Computed values

According to DFT-HSE06, GeTe2 (germanium ditelluride) (space group I-42d, No. 122) (remark: doubtful: it includes the strain energy of another functional's geometry) has a formation energy per atom of -0.02 eV atom⁻¹.
At the DFT-r2SCAN level, CaScAuTe3 (space group P21/m) (remark: doubtful: it includes the strain energy of another functional's geometry) shows a formation energy per atom of -1.21 eV atom⁻¹.